Computed values

SiOCH model surface of methylated a-SiO2 (2.8 Si-CH3/nm², 1.4 OH/nm²), tricarbonyl(2,3-dimethylbutadiene)ruthenium adsorbed on a full inhibitor layer of acetic acid (bound by AcOH + OH* → C2H3O2* + H2O; 0.7 per nm²), 1.45 nm² surface unit cell
functional: r²SCAN+rVV10
remark: not checked against measurements; one patch of a glass that a learned potential made; the slab may have a lower form
ΔE_ads for the molecularly adsorbed state (negative = stable): -0.59 eV